An O atom (neighbours Ga at 1.89 Å (which has 4 O), Ga at 1.90 Å (4 O), Ga at 1.97 Å (4 O); 3.83 Å from the defect) at an O vacancy (charge +2; the missing O was bonded to 2 In and 1 Ga; nearest metals In at 2.5 Å, Ga at 3.0 Å, In at 3.0 Å, Zn at 3.1 Å and In at 3.3 Å) in amorphous InGaZnO4 of low density (5.53 g/cm³) was studied in r²SCAN (remark: not checked against measurements; a learned potential made the glass; without the cell's charged background, about 0.2 eV higher per unit of positive charge; with the core hole its sign may differ), where its O 1s binding energy shift without final-state effects, relative to the O average in the defect-free film equals 0.36 eV and its O 1s binding energy shift in the initial-state approximation, relative to the same atom without the defect equals 0.74 eV.